First-principles data

When an Al atom (in C2H7AlN; bonded to N and C, and to 2 O of the surface) of the adsorbed product of the step O-AlEt2* + NH3 → O-AlEt(NH2)* + C2H6 (earlier: AlEt3 monomer binds at O-H and loses Et as C2H6) on α-cristobalite SiO₂(101) with 4.9 Q³ silanols/nm² (at a coverage of 0.61/nm²) is calculated with PBEsol ΔSCF on r2SCAN+rVV10 geometries (remark: its lab check passed, but had no case like this; its calibration, in a metal, may not carry over; the product may have lower forms), the Al 2p3/2 core-electron binding energy (CEBE) from the adsorbate-free substrate's vacuum level on a scale anchored to one measured line is 79.20 eV. When the gas-phase reaction Ta(CH3)3Cl2 → Ta(CH2)(CH3)Cl2 + CH4 is calculated with transition-state theory on ωB97M-V//PBE0-D3(BJ) with Lindemann falloff (remark: this method missed its lab check on main-group rates), the log10(k/s⁻¹) at 300 °C and 100 Pa N₂ is -1.8. We ran HSE06 on r2SCAN+rVV10 geometries on 2H-WSe₂:N (P63/mmc, 6.25% Se-site substitution, [N] = 2.0×10²¹ cm⁻³) (periodically doped bulk layered solid, neutral dopants, cell held at the pristine r2SCAN+rVV10 size and shape, no spin-orbit interaction) (remark: not checked against measurements; its carriers are neither clearly free nor bound; the valence band edge is ill-defined) and found that its calculated mean height above the valence band edge of the impurity band in the forbidden gap is 0.24 eV, its calculated E_bottom(in-gap impurity band) − E_V is -0.22 eV, its calculated highest energy of the in-gap dopant band relative to the VB edge is 1.35 eV, its fractional occupancy f of the in-gap impurity band is 50 %, its N-projected weight of the in-gap impurity band is 10 % and its contribution from the neighbours of N to the impurity band in the band gap is 56 %. When H₂O uptake by the [TeO₂(OH)]⁻ anion in aqueous solution yielding the [TeO₂(OH)₂]²⁻ dianion and H⁺ is calculated with PBE0-D3(BJ)/SMD//B3LYP-D4 with no outer waters and a literature proton hydration energy (remark: the same calculation in ωB97M-V/SMD missed its lab check; the method's mean absolute error on like measurements is 4.1 log units), the ionisation constant pKa at 25 °C is 21.6. When a Fe interstitial defect in GaN (lowest-energy structure taken separately for each charge) is calculated with HSE06 (remark: not checked against measurements), the transition level ε(+/2+) measured from the VBM is 1.79 eV, the pressure coefficient of ε(+2/+1) − E_V is -8 meV/GPa and the shift per unit pressure of the (+2/+1) trap depth measured from the conduction band edge, E_C − E_T is 46 meV/GPa. When Na/Ga co-substituted wurtzite ZnO with cation-site fractions of 8.33% Na and 8.33% Ga (0 GPa, Zn₄₀Na₄Ga₄O₄₈ quasirandom supercell, single configuration) is calculated with r2SCAN+rVV10, the effective coordination of Zn atoms is 3.9, the average first-shell bond length of Zn is 1.963 Å, the effective coordination of Na atoms is 4.0, the average first-shell bond length of Na is 2.189 Å, the effective coordination of Ga atoms is 4.0 and the average first-shell bond length of Ga is 1.871 Å. We ran transition-state theory on ωB97M-V//r2SCAN+rVV10 on the reaction [C5H7O2]* + Ru(tmm)(CO)3 → [C5H7O2]Ru(tmm)(CO)2* + CO (Ru(tmm)(CO)3 = tricarbonyl(trimethylenemethane)ruthenium) at a full inhibitor layer of acetylacetone (enol) (bound by Hacac + NH2* → C5H7O2* + NH3; 3.4 per nm²), less one molecule per cell, on NH₂/NH-terminated amorphous Si₃N₄ (4.3 NH₂/nm², 4.3 NH/nm²) (lateral cell area 1.16 nm², under 10 Pa of gas) (remark: not checked against measurements; an unconfirmed saddle; its edge-sharing tetrahedra may be unusually reactive; one patch of a glass that a learned potential made; the slab has a lower form; with estimated vibrations) and found that its log10 of the site-normalised net rate (s⁻¹) at 150 °C, parallel reactions not considered is -14.1, its log10 of the site-normalised net rate (s⁻¹) at 250 °C, parallel reactions not considered is -11.4 and its log10 of the site-normalised net rate (s⁻¹) at 350 °C, parallel reactions not considered is -9.6. When As on the O site in β-Ga₂O₃ (O site surrounded by 3 Ga atoms averaging 1.91 Å away, m_tot(q = +2) = 1 μB, m_tot(q = +1) = 0 μB, q = +1 not in its ground-state configuration) is calculated with HISS (remark: one charge is never the lowest (negative U); the host also self-traps holes; such values missed their lab check), the photoluminescence linewidth at 0 K for recombination of a valence-band hole with the defect in charge state +1 is 0.51 eV. When rock-salt YSb (No. 225) (DFT-r2SCAN optimised crystal structure) is calculated with PBEsol (remark: without dispersion, so weakly bound layers or chains may lie too far apart), the ρ₀λ product (constant mean free path approximation) is 55.5 ×10⁻¹⁶ Ω m². We ran DLPNO-CCSD(T)/CBS//B3LYP-D4 plus ωB97M-V/SMD solvation on the aqueous reaction of HF with Zr(OH)₃-NH₂ (a model cluster for the oxidised surface of zirconium nitride) that breaks the Zr–N bond (1 M etchant, 3 more waters treated explicitly, bond from the metal to the incoming group forms first) (remark: this method missed its lab check; the change with temperature is unreliable; the metal has fewer neighbors than in many solids, so may react far more easily than its film; the metal may hold too few waters; ωB97M-V's barriers on metals are below measured ones) and found that its decadic logarithm of the Eyring–Polanyi rate per bond in s⁻¹ at 80 °C with etchant at 1 mol dm⁻³ is 5.1. We ran B2GP-PLYP-D3(BJ)//ωB97X-D3(BJ) on the gas-phase ion-pair dissociation e⁻ + IrOCl₃ → IrCl₃⁺ + O⁻ + e⁻ (remark: not checked against measurements; a ground state's spin is unsure) and found that its thermodynamic threshold energy at 0 K is 12.13 eV. When the reaction HfCp(NMe2)3 → Hf(C5H5)(NMe2)2* + NMe2* (HfCp(NMe2)3 = (cyclopentadienyl)tris(dimethylamido)hafnium) at a full inhibitor layer of 3-hexyne (bound by hexyne → C6H9* + ½ H2; 3.2 per nm²) on clean Ru(0001) surface (lateral cell area 1.57 nm², under 10 Pa of gas) is calculated with transition-state theory on rev-vdW-DF2//r2SCAN+rVV10 (remark: not checked against measurements; from a constrained structure, not a true saddle; the inhibitors move aside, over an unknown barrier; with estimated vibrations), the log10 of the rate constant from the adsorbed state in s⁻¹ at 250 °C is -26.7. When a neutral Os atom interacting with a neutral Pt atom in vacuum (lowest-energy electronic solution found) is calculated with scalar-relativistic r2SCAN, the HOMO level at 1 Å separation is -5.40 eV, the HOMO level at 1.1 Å separation is -4.56 eV, the HOMO level at 1.2 Å separation is -4.22 eV, the HOMO level at 1.3 Å separation is -4.30 eV, the HOMO level at 1.4 Å separation is -4.39 eV and the HOMO level at 1.5 Å separation is -4.49 eV. We ran ωB97X-D3(BJ) on the transition state of the gas-phase silylation NbBr5 + SiH4 → Nb(SiH3)Br4 + HBr (singlet path) and found that its absolute value of the imaginary frequency is 77 1/cm and its sum of Hirshfeld atomic charges Σq over the fragment from reactant 1 is 0.02 e. When the reaction HfCp(OMe)3 → C8H13HfO3* + H* (by C-H scission; HfCp(OMe)3 = (cyclopentadienyl)trimethoxohafnium) at a full inhibitor layer of acetylacetone (enol) (bound by Hacac → C5H7O2* + ½ H2; 2.7 per nm²) on bare W(110) (1.48 nm² cell) is calculated with optB88-vdW//r2SCAN+rVV10 (remark: not checked against measurements), the energy of the transition state with respect to the separated reactants is 0.86 eV, the E_a from the adsorbed state is 1.64 eV, the ΔE_TS, inhibited minus uninhibited surface, each at its best site is 3.29 eV and the final-state energy with products adsorbed, relative to reactants at infinite separation is 0.24 eV. When an ordered monolayer of the phosphonic acid C18H39O3P (R-PO(OH)2 → RPO3H* + H*, R = octadecyl, H* on a surface anion) on bare wurtzite ZnO(10-10) (molecules packed at 2.98 per nm², 1 to a cell) is calculated with rev-vdW-DF2 (remark: this kind of calculation missed its lab check; such tilts were far too large), the cant angle of the chains from the surface normal is 60 deg.